monoclinic Ta4CSe5 [C2/m, No. 12]
functional: r2SCAN meta-GGA
resistivity times mean free path along worst axis: 143 ×10⁻¹⁶ Ω m²

tetragonal Ca2La2Ru [P4/mmm, No. 123]
functional: r2SCAN meta-GGA
remark: metallic, and in good metals electrons carry most of the heat
bulk over shear modulus: 2.11
longitudinal sound speed: 3.72 km/s
transverse sound speed: 2.01 km/s
mean sound speed: 2.24 km/s
Debye temperature: 202 K
minimum lattice thermal conductivity: 0.40 W/(m K)

monoclinic KLiFeBr5 [C2/c, No. 15]
functional: r²SCAN+U+rVV10 shifted to the HSE06 gap
calculated onset above band gap: 0.03 eV
onset of direct absorption at 10 per μm: 2.65 eV
direct absorption at 589 nm: 0.00 per μm
efficiency of an ideal solar cell 0.5 μm thick by direct absorption: 12.2 %

monoclinic Zr2PdSi2 [C2/m, No. 12]
functional: r2SCAN meta-GGA
calculated band gap: 0.00 eV